DFT results

HSE06 predicts that a neutral missing indium atom (VIn) (14-fold site) in SrMg4In8 [C2/m] (26-atom simulation cell) has a N(E) within ~0.4 eV of E_F of 0.369 states/eV per atom. AM05 gives TiCoNi2Si2 [P2_1/m] a N(E) within ~0.4 eV of E_F of 0.670 states/eV per atom. PBEsol predicts that neutral interstitial nitrogen (N_i) in Hf2Ti2CN3 [R3m] (32-atom simulation cell) has a N(E) within ~0.4 eV of E_F of 0.313 states/eV per atom. DD-r2SCANH predicts that a substitutional scandium impurity at the strontium site (ScSr) in scheelite-type SrMoO4 (1/4 substitution) has a computed maximum gap around the Fermi energy of 3.213 eV, a computed HOMO-LUMO energy gap ΔE_HL of 1.795 eV, a net spin magnetic moment per cell of 1 μ_B and a largest local spin magnetic moment μ_spin of 0.506 μ_B.